Computed values

r²SCAN run on Zr6MnRu3Al2O2 in P4mm, (111) surface (remark: perhaps lowered by a distortion) finished: E_surf = 1.8 J m⁻²
r²SCAN run on Ca2Au2O3 in C2/m finished: ρ_calc = 6.75 g/cc, energy above the lowest-energy combination of other phases = 109 meV atom⁻¹, crystal binding energy relative to isolated atoms = 4.63 eV/atom
r²SCAN run on Ca2N2Ni in I4/mmm finished: largest site-resolved magnetic moment = 1.09 Bohr magnetons, magnetic polarization J = 0.00 T, energetic preference for ferromagnetism over the lowest-lying alternative ordering = -61.5 meV per magnetic atom
r²SCAN run on MoN4W in Pmmn finished: atomic volume = 9 A^3/atom
r2SCAN+rVV10 run on La2O7W in I4/mcm finished: atomic volume = 16 A^3/atom
HSE06 run on Nb2O3 in C2/c finished: theoretical E_gap = 0.0 eV
r2SCANh run on CuF7Ni in P-1 finished: atomic volume = 12 A^3/atom
r²SCAN run on HRu3 in P63/mmc finished: modulus of rigidity (G) = 181 GPa, modulus of elasticity in tension = 459 GPa
r²SCAN run on Fe3RuScSn4Zr3 in Pm finished: bulk modulus K = 105 GPa
r²SCAN run on AlF (aluminium monofluoride) in P-3 finished: total magnetic moment per atom = 0.0 μB/atom
r2SCAN+rVV10 run on In2SiTe5 in P-3m1 finished: ρ_calc = 5.73 g/cc, energy above the lowest-energy combination of other phases = 192 meV atom⁻¹, crystal binding energy relative to isolated atoms = 2.96 eV/atom, DOS at EF = 0.42 per eV per atom
r2SCAN+rVV10 run on AuP in P21/c finished: formation energy from the elements = -0.1 eV/atom
r2SCAN+rVV10 run on FeGeTe3 in Cc finished: largest site-resolved magnetic moment = 3.19 Bohr magnetons, magnetic polarization J = 0.00 T, energetic preference for ferromagnetism over the lowest-lying alternative ordering = -119 meV per magnetic atom
r2SCAN+DMFT at 600 K with a fixed double counting, paramagnetic run on SmCo4B4 in P42/n (remark: 4f levels left out; 4f moments left out) finished: energy gap from paramagnetic DMFT = 0.0 eV, mass enhancement m*/m from DFT+DMFT = 1.27, Sommerfeld coefficient γ per formula unit from DMFT = 11.2 mJ/(mol K²), DMFT instantaneous local magnetic moment = 1.4 Bohr magnetons, long-time μ_loc (DMFT) = 0.10 Bohr magnetons
r²SCAN run on Co2Ru5 in R-3m (remark: the magnetic order is undecided) finished: largest site-resolved magnetic moment = 2.01 Bohr magnetons, magnetic polarization J = 0.46 T, absolute spin polarisation at the Fermi level = 9 %, energetic preference for ferromagnetism over the lowest-lying alternative ordering = 2 meV per magnetic atom
r2SCAN+rVV10 run on MnRuTc3V3 in R3m finished: total magnetic moment per atom = 0.4 μB/atom